Computed values

| Formula | Case | Theory | Remark | Lowest harmonic normal-mode frequency within the band [cm⁻¹] | Harmonic vibrational frequency of the band's highest mode [cm⁻¹] | Harmonic infrared absorption frequency for surface-normal polarisation [cm⁻¹] | ω_harm (E ∥ surface) [cm⁻¹] |
|---|---|---|---|---|---|---|---|
| α-cristobalite SiO2(101) with 4.9 single silanols per nm² | band of the antisymmetric N-C stretch of CH3 bonded to N (mixed with the rock of CH3 bonded to N; 2 modes per cell) at the reacting site after the step O-SiMe3* + Sn(NMe2)4 → O-Sn(NMe2)3* + SiMe3(NMe2) (earlier: SiMe3(NMe2) binds at O-H and loses NMe2 as HNMe2), 1.6 nm² cell | r2SCAN+rVV10 | such values missed their lab check in r2SCAN+rVV10; the product may have lower forms | 1177 | 1186 | 1184 | 1178 |